Calculated properties

r2SCAN + Boltzmann transport with a constant relaxation time run on L21 Ni2TaGa, r2SCAN structure (remark: this method missed its lab check on Hall coefficients for a constant mean free path; the lattice has imaginary phonons at 295 K in one or more functionals) finished: low-field Hall coefficient R0 at T = 295 K = 1.61 ×10⁻¹⁰ m³/C
HSE06 + Boltzmann transport with a constant relaxation time run on Y2ReC2 (Pnma), r2SCAN structure, axes b < a < c (remark: the same calculation in r2SCAN missed its lab check on Hall coefficients for a constant mean free path; the mean Hall coefficient's sign depends on the scattering that is assumed) finished: initial slope dρ_H/dB of the ordinary Hall resistivity for B ∥ a at 295 K (negative if electron-like) = -4.09 ×10⁻¹⁰ m³/C, normal Hall coefficient at 295 K (low field along b, negative for n-type conduction) = 13.4 ×10⁻¹⁰ m³/C, normal Hall coefficient at 295 K in a weak magnetic field parallel to c (negative for n-type conduction) = -7.66 ×10⁻¹⁰ m³/C, ordinary RH at 295 K (low-field limit, directional average, negative if electron-like) = 0.564 ×10⁻¹⁰ m³/C
r2SCAN + Boltzmann transport with electron-phonon scattering run on LaNi (Cmcm), axes a < c < b (remark: this method missed its lab check on Hall coefficients for a constant mean free path; so anisotropic that a polycrystal's value can lie far from the mean) finished: initial slope dρ_H/dB of the ordinary Hall resistivity for B ∥ a at 295 K (negative if electron-like) = -1.93 ×10⁻¹⁰ m³/C, normal Hall coefficient at 295 K (low field along b, negative for n-type conduction) = 0.433 ×10⁻¹⁰ m³/C, normal Hall coefficient at 295 K in a weak magnetic field parallel to c (negative for n-type conduction) = -0.673 ×10⁻¹⁰ m³/C, ordinary RH at 295 K (low-field limit, directional average, negative if electron-like) = -0.722 ×10⁻¹⁰ m³/C, 295 K Hall mobility calculated from directional means (phonon scattering only) = 1.7 cm²/Vs
r2SCAN+SOC + Boltzmann transport with a constant relaxation time run on Cu5Sn2Te7 (C2), r2SCAN structure, axes b < c < a (remark: the same calculation in r2SCAN missed its lab check on Hall coefficients for a constant mean free path; without dispersion, so weakly bound layers or chains may lie too far apart) finished: ordinary RH at 295 K (low-field limit, directional average, negative if electron-like) = 8.58 ×10⁻¹⁰ m³/C
r2SCAN + Boltzmann transport with a constant mean free path run on Ti3AlN (Pm-3m), r2SCAN structure (remark: this method missed its lab check; the lattice has imaginary phonons at 295 K in one or more functionals) finished: low-field Hall coefficient R0 at T = 295 K = 4.17 ×10⁻¹⁰ m³/C
r2SCAN + Boltzmann transport with electron-phonon scattering run on TaGa3 (I4/mmm) (remark: this method missed its lab check on Hall coefficients for a constant mean free path) finished: initial slope dρ_H/dB of the ordinary Hall resistivity for B ∥ a at 295 K (negative if electron-like) = -17.6 ×10⁻¹⁰ m³/C, normal Hall coefficient at 295 K in a weak magnetic field parallel to c (negative for n-type conduction) = 68.0 ×10⁻¹⁰ m³/C, ordinary RH at 295 K (low-field limit, directional average, negative if electron-like) = 10.9 ×10⁻¹⁰ m³/C, 295 K Hall mobility calculated from directional means (phonon scattering only) = 40 cm²/Vs
r2SCAN + Boltzmann transport with a constant mean free path run on C15 YRh2, r2SCAN structure (remark: this method missed its lab check) finished: low-field Hall coefficient R0 at T = 295 K = 2.32 ×10⁻¹⁰ m³/C
r2SCAN+SOC + Boltzmann transport with a constant mean free path run on cubic Laves phase YPt2, r2SCAN structure (remark: the same calculation in r2SCAN missed its lab check) finished: low-field Hall coefficient R0 at T = 295 K = 4.21 ×10⁻¹⁰ m³/C
LAK + Boltzmann transport with a constant relaxation time run on CoPdP (P4/nmm), r2SCAN structure (remark: the same calculation in r2SCAN missed its lab check on Hall coefficients for a constant mean free path; the mean Hall coefficient's sign depends on the scattering that is assumed) finished: initial slope dρ_H/dB of the ordinary Hall resistivity for B ∥ a at 295 K (negative if electron-like) = 6.15 ×10⁻¹⁰ m³/C, normal Hall coefficient at 295 K in a weak magnetic field parallel to c (negative for n-type conduction) = -3.21 ×10⁻¹⁰ m³/C, ordinary RH at 295 K (low-field limit, directional average, negative if electron-like) = 3.03 ×10⁻¹⁰ m³/C
r2SCAN+SOC + Boltzmann transport with a constant mean free path run on Hf3AlN (Cmcm), r2SCAN structure, axes a < c < b (remark: the same calculation in r2SCAN missed its lab check; so anisotropic that a polycrystal's value can lie far from the mean) finished: initial slope dρ_H/dB of the ordinary Hall resistivity for B ∥ a at 295 K (negative if electron-like) = 16.2 ×10⁻¹⁰ m³/C, normal Hall coefficient at 295 K (low field along b, negative for n-type conduction) = 1.12 ×10⁻¹⁰ m³/C, normal Hall coefficient at 295 K in a weak magnetic field parallel to c (negative for n-type conduction) = -1.72 ×10⁻¹⁰ m³/C, ordinary RH at 295 K (low-field limit, directional average, negative if electron-like) = 5.20 ×10⁻¹⁰ m³/C
r2SCAN + Boltzmann transport with a constant relaxation time run on YPb2 (Cmcm), r2SCAN structure, axes c < a < b (remark: this method missed its lab check on Hall coefficients for a constant mean free path; a component's sign depends on the scattering that is assumed) finished: initial slope dρ_H/dB of the ordinary Hall resistivity for B ∥ a at 295 K (negative if electron-like) = -0.960 ×10⁻¹⁰ m³/C, normal Hall coefficient at 295 K (low field along b, negative for n-type conduction) = -1.92 ×10⁻¹⁰ m³/C, normal Hall coefficient at 295 K in a weak magnetic field parallel to c (negative for n-type conduction) = -2.82 ×10⁻¹⁰ m³/C, ordinary RH at 295 K (low-field limit, directional average, negative if electron-like) = -1.90 ×10⁻¹⁰ m³/C
r2SCAN + Boltzmann transport with a constant relaxation time run on ScPdSn (P-62c), r2SCAN structure (remark: this method missed its lab check on Hall coefficients for a constant mean free path; a component's sign depends on the scattering that is assumed; so anisotropic that a polycrystal's value can lie far from the mean) finished: initial slope dρ_H/dB of the ordinary Hall resistivity for B ∥ a at 295 K (negative if electron-like) = -3.15 ×10⁻¹⁰ m³/C, normal Hall coefficient at 295 K in a weak magnetic field parallel to c (negative for n-type conduction) = 7.53 ×10⁻¹⁰ m³/C, ordinary RH at 295 K (low-field limit, directional average, negative if electron-like) = 0.410 ×10⁻¹⁰ m³/C
PBEsol + Boltzmann transport with a constant relaxation time run on ZrAs2 (Pnma), r2SCAN structure, axes b < a < c (remark: the same calculation in r2SCAN missed its lab check on Hall coefficients for a constant mean free path; the mean Hall coefficient's sign depends on the scattering that is assumed; so anisotropic that a polycrystal's value can lie far from the mean) finished: initial slope dρ_H/dB of the ordinary Hall resistivity for B ∥ a at 295 K (negative if electron-like) = 44.1 ×10⁻¹⁰ m³/C, normal Hall coefficient at 295 K (low field along b, negative for n-type conduction) = -47.0 ×10⁻¹⁰ m³/C, normal Hall coefficient at 295 K in a weak magnetic field parallel to c (negative for n-type conduction) = 9.29 ×10⁻¹⁰ m³/C, ordinary RH at 295 K (low-field limit, directional average, negative if electron-like) = 2.12 ×10⁻¹⁰ m³/C
LAK + Boltzmann transport with a constant mean free path run on Ni3Te2 (P21/m), r2SCAN structure, axes b < a < c (remark: the same calculation in r2SCAN missed its lab check; a component's sign depends on the scattering that is assumed) finished: ordinary RH at 295 K (low-field limit, directional average, negative if electron-like) = 1.10 ×10⁻¹⁰ m³/C
RPBE + Boltzmann transport with electron-phonon scattering run on SrAlSi (P-6m2) (remark: the same calculation in r2SCAN missed its lab check on Hall coefficients for a constant mean free path; the functionals disagree on the Hall coefficient's sign) finished: initial slope dρ_H/dB of the ordinary Hall resistivity for B ∥ a at 295 K (negative if electron-like) = 1.60 ×10⁻¹⁰ m³/C, normal Hall coefficient at 295 K in a weak magnetic field parallel to c (negative for n-type conduction) = -2.28 ×10⁻¹⁰ m³/C, ordinary RH at 295 K (low-field limit, directional average, negative if electron-like) = 0.308 ×10⁻¹⁰ m³/C, 295 K Hall mobility calculated from directional means (phonon scattering only) = 0.52 cm²/Vs
LAK + Boltzmann transport with a constant mean free path run on V2IrB2 (Pnnm), r2SCAN structure, axes c < a < b (remark: the same calculation in r2SCAN missed its lab check; a component's sign depends on the scattering that is assumed; so anisotropic that a polycrystal's value can lie far from the mean) finished: initial slope dρ_H/dB of the ordinary Hall resistivity for B ∥ a at 295 K (negative if electron-like) = -2.55 ×10⁻¹⁰ m³/C, normal Hall coefficient at 295 K (low field along b, negative for n-type conduction) = 0.243 ×10⁻¹⁰ m³/C, normal Hall coefficient at 295 K in a weak magnetic field parallel to c (negative for n-type conduction) = 0.184 ×10⁻¹⁰ m³/C, ordinary RH at 295 K (low-field limit, directional average, negative if electron-like) = -0.709 ×10⁻¹⁰ m³/C
HSE06 + Boltzmann transport with a constant relaxation time run on Ti3O (P312), r2SCAN structure (remark: the same calculation in r2SCAN missed its lab check on Hall coefficients for a constant mean free path; a component's sign depends on the scattering that is assumed) finished: initial slope dρ_H/dB of the ordinary Hall resistivity for B ∥ a at 295 K (negative if electron-like) = -2.63 ×10⁻¹⁰ m³/C, normal Hall coefficient at 295 K in a weak magnetic field parallel to c (negative for n-type conduction) = 0.344 ×10⁻¹⁰ m³/C, ordinary RH at 295 K (low-field limit, directional average, negative if electron-like) = -1.64 ×10⁻¹⁰ m³/C
HSE06 + Boltzmann transport with a constant mean free path run on ZrGeTe (P4/nmm), r2SCAN structure (remark: the same calculation in r2SCAN missed its lab check; so anisotropic that a polycrystal's value can lie far from the mean) finished: initial slope dρ_H/dB of the ordinary Hall resistivity for B ∥ a at 295 K (negative if electron-like) = -20.7 ×10⁻¹⁰ m³/C, normal Hall coefficient at 295 K in a weak magnetic field parallel to c (negative for n-type conduction) = 1.71 ×10⁻¹⁰ m³/C, ordinary RH at 295 K (low-field limit, directional average, negative if electron-like) = -13.2 ×10⁻¹⁰ m³/C
PBEsol + Boltzmann transport with a constant relaxation time run on NbNiAs (Pnma), r2SCAN structure, axes b < a < c (remark: the same calculation in r2SCAN missed its lab check on Hall coefficients for a constant mean free path) finished: initial slope dρ_H/dB of the ordinary Hall resistivity for B ∥ a at 295 K (negative if electron-like) = 13.3 ×10⁻¹⁰ m³/C, normal Hall coefficient at 295 K (low field along b, negative for n-type conduction) = 25.2 ×10⁻¹⁰ m³/C, normal Hall coefficient at 295 K in a weak magnetic field parallel to c (negative for n-type conduction) = -19.5 ×10⁻¹⁰ m³/C, ordinary RH at 295 K (low-field limit, directional average, negative if electron-like) = 6.37 ×10⁻¹⁰ m³/C
LAK + Boltzmann transport with a constant mean free path run on Zr5GaSn3 (P6_3/mcm), r2SCAN structure (remark: the same calculation in r2SCAN missed its lab check; the mean Hall coefficient's sign depends on the scattering that is assumed; may not be converged; so anisotropic that a polycrystal's value can lie far from the mean) finished: initial slope dρ_H/dB of the ordinary Hall resistivity for B ∥ a at 295 K (negative if electron-like) = -0.898 ×10⁻¹⁰ m³/C, normal Hall coefficient at 295 K in a weak magnetic field parallel to c (negative for n-type conduction) = -1.67 ×10⁻¹⁰ m³/C, ordinary RH at 295 K (low-field limit, directional average, negative if electron-like) = -1.16 ×10⁻¹⁰ m³/C
LAK + Boltzmann transport with a constant relaxation time run on CaAuGa (Pnma), r2SCAN structure, axes b < a < c (remark: the same calculation in r2SCAN missed its lab check on Hall coefficients for a constant mean free path; the mean Hall coefficient's sign depends on the scattering that is assumed) finished: initial slope dρ_H/dB of the ordinary Hall resistivity for B ∥ a at 295 K (negative if electron-like) = 4.86 ×10⁻¹⁰ m³/C, normal Hall coefficient at 295 K (low field along b, negative for n-type conduction) = -2.06 ×10⁻¹⁰ m³/C, normal Hall coefficient at 295 K in a weak magnetic field parallel to c (negative for n-type conduction) = 0.962 ×10⁻¹⁰ m³/C, ordinary RH at 295 K (low-field limit, directional average, negative if electron-like) = 1.25 ×10⁻¹⁰ m³/C
LAK + Boltzmann transport with a constant relaxation time run on AuPb3 (I-42m), r2SCAN structure (remark: the same calculation in r2SCAN missed its lab check on Hall coefficients for a constant mean free path; a component's sign depends on the scattering that is assumed) finished: initial slope dρ_H/dB of the ordinary Hall resistivity for B ∥ a at 295 K (negative if electron-like) = 2.68 ×10⁻¹⁰ m³/C, normal Hall coefficient at 295 K in a weak magnetic field parallel to c (negative for n-type conduction) = 4.31 ×10⁻¹⁰ m³/C, ordinary RH at 295 K (low-field limit, directional average, negative if electron-like) = 3.22 ×10⁻¹⁰ m³/C
LAK + Boltzmann transport with a constant mean free path run on Mg4Rh7As6 (Im-3m), r2SCAN structure (remark: the same calculation in r2SCAN missed its lab check) finished: low-field Hall coefficient R0 at T = 295 K = 4.64 ×10⁻¹⁰ m³/C
PBEsol + Boltzmann transport with a constant mean free path run on Zr5AlPb3 (P63/mcm), r2SCAN structure (remark: the same calculation in r2SCAN missed its lab check; the mean Hall coefficient's sign depends on the scattering that is assumed; so anisotropic that a polycrystal's value can lie far from the mean) finished: initial slope dρ_H/dB of the ordinary Hall resistivity for B ∥ a at 295 K (negative if electron-like) = -1.79 ×10⁻¹⁰ m³/C, normal Hall coefficient at 295 K in a weak magnetic field parallel to c (negative for n-type conduction) = 10.6 ×10⁻¹⁰ m³/C, ordinary RH at 295 K (low-field limit, directional average, negative if electron-like) = 2.36 ×10⁻¹⁰ m³/C
r2SCAN + Boltzmann transport with a constant mean free path run on SrHgPb (P6_3mc), r2SCAN structure (remark: this method missed its lab check) finished: initial slope dρ_H/dB of the ordinary Hall resistivity for B ∥ a at 295 K (negative if electron-like) = -80.7 ×10⁻¹⁰ m³/C, normal Hall coefficient at 295 K in a weak magnetic field parallel to c (negative for n-type conduction) = -67.5 ×10⁻¹⁰ m³/C, ordinary RH at 295 K (low-field limit, directional average, negative if electron-like) = -76.3 ×10⁻¹⁰ m³/C
LAK + Boltzmann transport with a constant mean free path run on CrB-type calcium monosilicide, r2SCAN structure, axes c < a < b (remark: the same calculation in r2SCAN missed its lab check; the mean Hall coefficient's sign depends on the scattering that is assumed; so anisotropic that a polycrystal's value can lie far from the mean) finished: initial slope dρ_H/dB of the ordinary Hall resistivity for B ∥ a at 295 K (negative if electron-like) = -15.8 ×10⁻¹⁰ m³/C, normal Hall coefficient at 295 K (low field along b, negative for n-type conduction) = 9.27 ×10⁻¹⁰ m³/C, normal Hall coefficient at 295 K in a weak magnetic field parallel to c (negative for n-type conduction) = 0.087 ×10⁻¹⁰ m³/C, ordinary RH at 295 K (low-field limit, directional average, negative if electron-like) = -2.15 ×10⁻¹⁰ m³/C
r2SCAN+SOC + Boltzmann transport with a constant relaxation time run on Ag2BiO3 (Pnna), r2SCAN structure, axes a < b < c (remark: the same calculation in r2SCAN missed its lab check on Hall coefficients for a constant mean free path; its Fermi surface is small, so slight doping could change this greatly; so anisotropic that a polycrystal's value can lie far from the mean) finished: initial slope dρ_H/dB of the ordinary Hall resistivity for B ∥ a at 295 K (negative if electron-like) = -383 ×10⁻¹⁰ m³/C, normal Hall coefficient at 295 K (low field along b, negative for n-type conduction) = -234 ×10⁻¹⁰ m³/C, normal Hall coefficient at 295 K in a weak magnetic field parallel to c (negative for n-type conduction) = 196 ×10⁻¹⁰ m³/C, ordinary RH at 295 K (low-field limit, directional average, negative if electron-like) = -141 ×10⁻¹⁰ m³/C
HSE06 + Boltzmann transport with a constant mean free path run on MoAl5 (P6322), r2SCAN structure (remark: the same calculation in r2SCAN missed its lab check; a component's sign depends on the scattering that is assumed) finished: initial slope dρ_H/dB of the ordinary Hall resistivity for B ∥ a at 295 K (negative if electron-like) = -4.01 ×10⁻¹⁰ m³/C, normal Hall coefficient at 295 K in a weak magnetic field parallel to c (negative for n-type conduction) = 0.777 ×10⁻¹⁰ m³/C, ordinary RH at 295 K (low-field limit, directional average, negative if electron-like) = -2.41 ×10⁻¹⁰ m³/C
HSE06 + Boltzmann transport with a constant mean free path run on LuAu3 (Pmmn), r2SCAN structure, axes a < c < b (remark: the same calculation in r2SCAN missed its lab check; the mean Hall coefficient's sign depends on the scattering that is assumed) finished: initial slope dρ_H/dB of the ordinary Hall resistivity for B ∥ a at 295 K (negative if electron-like) = -0.668 ×10⁻¹⁰ m³/C, normal Hall coefficient at 295 K (low field along b, negative for n-type conduction) = 0.362 ×10⁻¹⁰ m³/C, normal Hall coefficient at 295 K in a weak magnetic field parallel to c (negative for n-type conduction) = 2.10 ×10⁻¹⁰ m³/C, ordinary RH at 295 K (low-field limit, directional average, negative if electron-like) = 0.597 ×10⁻¹⁰ m³/C
PBEsol + Boltzmann transport with a constant mean free path run on Hf5Si3 (P6_3/mcm), r2SCAN structure (remark: the same calculation in r2SCAN missed its lab check; the mean Hall coefficient's sign depends on the scattering that is assumed) finished: initial slope dρ_H/dB of the ordinary Hall resistivity for B ∥ a at 295 K (negative if electron-like) = -1.54 ×10⁻¹⁰ m³/C, normal Hall coefficient at 295 K in a weak magnetic field parallel to c (negative for n-type conduction) = -1.03 ×10⁻¹⁰ m³/C, ordinary RH at 295 K (low-field limit, directional average, negative if electron-like) = -1.37 ×10⁻¹⁰ m³/C
r2SCAN+SOC + Boltzmann transport with a constant mean free path run on Pd5ZnSe (P4/mmm), r2SCAN structure (remark: the same calculation in r2SCAN missed its lab check; a component's sign depends on the scattering that is assumed) finished: initial slope dρ_H/dB of the ordinary Hall resistivity for B ∥ a at 295 K (negative if electron-like) = 6.33 ×10⁻¹⁰ m³/C, normal Hall coefficient at 295 K in a weak magnetic field parallel to c (negative for n-type conduction) = -2.80 ×10⁻¹⁰ m³/C, ordinary RH at 295 K (low-field limit, directional average, negative if electron-like) = 3.28 ×10⁻¹⁰ m³/C
LAK + Boltzmann transport with a constant mean free path run on ScAg2 (I4/mmm), r2SCAN structure (remark: the same calculation in r2SCAN missed its lab check; the mean Hall coefficient's sign depends on the scattering that is assumed) finished: initial slope dρ_H/dB of the ordinary Hall resistivity for B ∥ a at 295 K (negative if electron-like) = -1.67 ×10⁻¹⁰ m³/C, normal Hall coefficient at 295 K in a weak magnetic field parallel to c (negative for n-type conduction) = 3.24 ×10⁻¹⁰ m³/C, ordinary RH at 295 K (low-field limit, directional average, negative if electron-like) = -0.031 ×10⁻¹⁰ m³/C